DFT results

Calculations on the gas-phase ion-pair formation e⁻ + C6H5Br → Ph⁺ + Br⁻ + e⁻ (parent molecule: bromobenzene) with ωB97M-V//ωB97X-D3(BJ) (remark: not checked against measurements) yield a thermochemical threshold at 0 K of 8.32 eV. With harmonic transition-state theory on RPBE//rev-vdW-DF2, we obtain for the reaction RhI2(a) → RhI(a) + I(a) on RhSi(011) in the MnP structure with Si termination (axes b < a < c) a log10 k_f(200 °C) in s⁻¹ of 10.2, a log10 k_f(300 °C) in s⁻¹ of 10.6, a log10 k_f(400 °C) in s⁻¹ of 10.8 and a log₁₀(k_−1/s⁻¹), reverse step, per site with θ = 1 for each reacting adsorbate, T = 300 °C of 12.7. With transition-state theory on optB88-vdW//r²SCAN+rVV10, we obtain for the reaction O-H* + Hf(NO3)4 → O-Hf(NO3)3* + HNO3 on amorphous TiO2 with 4.1 OH per nm² (1.46 nm² cell, gas at 10 Pa) (remark: r2SCAN+rVV10 missed its lab check on sticking probabilities; one patch of a glass that a learned potential made) a log10 of the net rate per site in s⁻¹ at 150 °C, ignoring competing reactions of 2.4, a log10 of the net rate per site in s⁻¹ at 250 °C, ignoring competing reactions of 4.0, a log10 of the net rate per site in s⁻¹ at 350 °C, ignoring competing reactions of 3.8 and a log10 of the net rate per site in s⁻¹ at 450 °C, ignoring competing reactions of 3.4. Calculations on the band of the antisymmetric deformation of SiH3 bonded to Ge (2 modes per cell) at the reacting site after the step SiH3CH3(g) → SiH3* + CH3* (at neighbouring atoms of two dimers in one row (bare Ge and bare Ge)) on H/Si(001)-(2×1) (fully covered apart from the reacting sites) (2.4 nm² cell) with rev-vdW-DF2 (remark: the product may have lower forms) yield an intensity-weighted average harmonic wavenumber of 908 cm-1. Calculations on Ruddlesden-Popper Sr2TiO4 with 1 Sr replaced by La and 1 Ti replaced by Al per 4 formula units (lowest arrangement found, stress-free, space group Pmm2, the ideal Ruddlesden-Popper cell's axes a ≤ b) with r²SCAN+rVV10 (remark: not checked against measurements; includes local shifts around the defects) yield an average a-axis polar displacement of titanium atoms of 0.000 Å, a b component of the average Ti polar displacement of 0.000 Å, a site-averaged Ti polar displacement δ_c of 0.007 Å and a point-charge polarization with formal ionic charges of 0.9 μC/cm². With transition-state theory on r²SCAN+rVV10, we obtain for the reaction SiH3(NiPr2) → SiH3* + NiPr2* (SiH3(NiPr2) = (diisopropylamino)silane) at a full inhibitor layer of butanethiol (bound by BuSH → C4H9S* + ½ H2; 5.9 per nm²), less one molecule per cell, on clean Mo(110) surface (1.54 nm² cell, gas at 10 Pa) (remark: not checked against measurements; from a constrained structure, not a true saddle; the inhibitors move aside, over an unknown barrier; with estimated vibrations) a log10 of the prefactor of the reaction from the adsorbed state in s⁻¹ at 250 °C of 12.0 and a base-10 logarithm of the unimolecular rate constant from the adsorbed state in s⁻¹ at 250 °C of -13.0. With B2GP-PLYP-D3(BJ)//ωB97X-D3(BJ), we obtain for dissociative electron ionisation of an isolated SiFBr2I molecule into SiBr2I⁺, atomic fluorine and 2 outgoing electrons (remark: not checked against measurements) a thermochemical threshold at 0 K of 13.64 eV. With r²SCAN-D4//PBE0-D3(BJ), we obtain for the gas-phase reaction CH3C(CH3)C(CH3)CH3 → CH3C(CH2)C(CH3)CH3 + H (remark: not checked against measurements) a molar reaction enthalpy at 298 K of 330.8 kJ/mol. Calculations on tetragonal (P42/nmc) Hf0.5Zr0.5O2 with Ga on 18.8% of the cation sites and compensating vacancies on 4.69% of the O sites (stress-free, one quasi-random Hf13Zr13Ga6O61 cell) with LDA (remark: not checked against measurements; the tetragonal cell is distorted, and is tetragonal only on average) yield a shortest lattice parameter of the pseudocubic cell of 4.988 Å, an intermediate axis length of the pseudocubic unit cell of 5.026 Å and a max(a_pc, b_pc, c_pc) of 5.107 Å. With B2GP-PLYP-D3(BJ)//ωB97X-D3(BJ), we obtain for dissociative electron ionisation of an isolated RuF3Cl molecule into RuF3⁺, atomic chlorine and 2 outgoing electrons (remark: not checked against measurements; a ground state's spin is unsure) a thermochemical threshold at 0 K of 12.99 eV. With ωB97M-V/C-PCM//B3LYP-D4, we obtain for the Si–Si bond-breaking reaction in H2O solution between the F⁻ anion and an edge SiHF-Si unit of the H-saturated Si10 cage representing a silicon (100) facet (3 further explicit waters, etchant at 1 mol/L, associative path) (remark: this method missed its lab check; the change with temperature is unreliable; B3LYP-D4 and ωB97M-V disagree, so the saddle may be misplaced) a log10 of the per-bond transition state theory rate in s⁻¹ at 80 °C in 1 M etchant of 5.1. With r²SCAN-D4//ωB97X-D3(BJ), we obtain for the gas-phase dissociative electron attachment e⁻ + WOF4(NHMe2) → WF4(NHMe2) + O⁻ (remark: not checked against measurements) a thermochemical threshold at 0 K of 6.18 eV.